Computed values

r2SCAN+U run on V₂₅O₃₂ [P1, triclinic] finished: shortest V–O bond length = 1.89 angstrom
r2SCAN+rVV10 run on TlCdIBr₂ [P2₁/m, monoclinic] finished: shortest Cd–Br bond length = 2.57 angstrom, shortest Cd–I bond length = 2.74 angstrom, shortest Tl–Br bond length = 3.38 angstrom
r2SCAN+U run on Ra₄CaMn₂MoO₁₂ [R3m, rhombohedral] finished: shortest Mo–O bond length = 1.83 angstrom, shortest Mn–O bond length = 1.84 angstrom, shortest Ca–O bond length = 2.21 angstrom, shortest Ra–O bond length = 2.83 angstrom
DFT-r2SCAN run on ScCuGa5 [P4/mmm] finished: shortest Cu–Ga bond length = 2.50 angstrom, shortest Ga–Ga distance = 2.68 angstrom, shortest Sc–Ga bond length = 2.86 angstrom
DFT-r2SCAN run on IrPdIn₂ [Fm-3m, cubic] finished: shortest Ir–In bond length = 2.81 angstrom, shortest Pd–In bond length = 2.81 angstrom
DFT-r2SCAN run on Ba₂RhCuZn₆ [Fm-3m, cubic] finished: shortest Cu–Zn bond length = 2.38 angstrom, shortest Rh–Zn bond length = 2.43 angstrom, shortest Ba–Zn bond length = 3.40 angstrom
r2SCAN+U+rVV10 run on Cs₂LiFeBr₆ [Fm-3m, cubic] finished: shortest Fe–Br bond length = 2.56 angstrom, shortest Li–Br bond length = 2.75 angstrom, shortest Cs–Br bond length = 3.76 angstrom
DFT-r2SCAN run on Sc₂Au₄ZnSn [R-3m, rhombohedral] finished: shortest Au–Zn bond length = 2.70 angstrom, shortest Sc–Au bond length = 2.77 angstrom, shortest Au–Sn bond length = 2.95 angstrom